Task: estimate the derived from HSE06, and from the study of self-trapping (r²SCAN+rVV10, with the carrier's self-interaction removed), with any spin-orbit correction result for Cs8(SH)4(SeH)3F in No. 6.
Answer: computed band gap, with any spin-orbit shift, less the depth of the self-trapped hole's level 2.55 eV

Q: What does derived from HSE06, and from the study of self-trapping (r²SCAN+rVV10, with the carrier's self-interaction removed), with any spin-orbit correction give for MgAl2Se4 in No. 7?
A: The computed band gap, with any spin-orbit shift, less the depth of the self-trapped hole's level is 2.62 eV.

Q: What does derived from HSE06, and from the study of self-trapping (r²SCAN, with the carrier's self-interaction removed), with any spin-orbit correction give for Cd2Zn4(NH2)3F9 in P21?
A: The computed band gap, with any spin-orbit shift, less the depth of the self-trapped hole's level is 2.22 eV.

Task: estimate the derived from HSE06, and from the study of self-trapping (r²SCAN+rVV10, with the carrier's self-interaction removed), with any spin-orbit correction result for AsO2 in No. 33.
Answer: computed band gap, with any spin-orbit shift, less the depth of the self-trapped hole's level 2.17 eV

Task: estimate the derived from HSE06, and from the study of self-trapping (r²SCAN, with the carrier's self-interaction removed), with any spin-orbit correction result for B-Nb2O5 in C2/c.
Answer: computed band gap, with any spin-orbit shift, less the depth of the self-trapped hole's level 2.63 eV

Task: estimate the derived from HSE06, and from the study of self-trapping (r²SCAN, with the carrier's self-interaction removed), with any spin-orbit correction result for Na2Ca(O2)2 in Fddd.
Answer: computed band gap, with any spin-orbit shift, less the depth of the self-trapped hole's level 0.93 eV

Q: What does derived from HSE06, and from the study of self-trapping (r²SCAN, with the carrier's self-interaction removed), with any spin-orbit correction give for Na2ZnSiO4 in No. 7?
A: The computed band gap, with any spin-orbit shift, less the depth of the self-trapped hole's level is 3.43 eV.

Task: estimate the derived from HSE06, and from the study of self-trapping (r²SCAN+rVV10, with the carrier's self-interaction removed), with any spin-orbit correction result for KNa(HNO3)4(NO3)2 in P1.
Answer: computed band gap, with any spin-orbit shift, less the depth of the self-trapped hole's level 1.92 eV

Q: What does derived from HSE06, and from the study of self-trapping (r²SCAN+rVV10, with the carrier's self-interaction removed), with any spin-orbit correction give for Cs6SbTe5O11F7 in No. 1?
A: The computed band gap, with any spin-orbit shift, less the depth of the self-trapped hole's level is 1.59 eV.

Q: What does derived from HSE06, and from the study of self-trapping (r²SCAN, with the carrier's self-interaction removed), with any spin-orbit correction give for Na3AgMg4(PO4)4·4H2O in No. 1?
A: The computed band gap, with any spin-orbit shift, less the depth of the self-trapped hole's level is 2.20 eV.

Task: estimate the derived from HSE06, and from the study of self-trapping (r²SCAN, with the carrier's self-interaction removed), with any spin-orbit correction result for tetragonal rutile SnO2.
Answer: computed band gap, with any spin-orbit shift, less the depth of the self-trapped hole's level 1.82 eV

Q: What does derived from HSE06, and from the study of self-trapping (r²SCAN+rVV10, with the carrier's self-interaction removed), with any spin-orbit correction give for Na2TeO3 in No. 14?
A: The computed band gap, with any spin-orbit shift, less the depth of the self-trapped hole's level is 3.07 eV.

Q: What does derived from HSE06, and from the study of self-trapping (r²SCAN+rVV10, with the carrier's self-interaction removed), with any spin-orbit correction give for CsRb(SH)(SeH) in No. 6?
A: The computed band gap, with any spin-orbit shift, less the depth of the self-trapped hole's level is 1.53 eV.

Task: estimate the derived from HSE06, and from the study of self-trapping (r²SCAN, with the carrier's self-interaction removed), with any spin-orbit correction result for MgBeH4 in No. 62.
Answer: computed band gap, with any spin-orbit shift, less the depth of the self-trapped hole's level 0.97 eV

Q: What does derived from HSE06, and from the study of self-trapping (r²SCAN+rVV10, with the carrier's self-interaction removed), with any spin-orbit correction give for Ca11CdW2O12F12 in No. 1?
A: The computed band gap, with any spin-orbit shift, less the depth of the self-trapped hole's level is 2.21 eV.

Task: estimate the derived from HSE06, and from the study of self-trapping (r²SCAN+rVV10, with the carrier's self-interaction removed), with any spin-orbit correction result for Mg4S5Cl6 in No. 2.
Answer: computed band gap, with any spin-orbit shift, less the depth of the self-trapped hole's level 2.43 eV